Formula & Space group & Theory & Remark & E$_{form}$ [eV per atom] \\
\hline
tetragonal Ga$_2$Pd$_9$Hf & P4/mmm & SCAN & doubtful: it includes the strain energy of another functional's geometry & -0.63 \\
hexagonal CoTiGe & P6$_3$/mmc & TM & - & -0.64 \\
orthorhombic Ir$_2$MgSi$_2$ & Pmmn & MS1 & doubtful: it includes the strain energy of another functional's geometry & -0.44 \\
hexagonal Cr$_3$La$_2$Si & P6$_3$/mmc & MS0 & doubtful: it includes the strain energy of another functional's geometry & 0.41 \\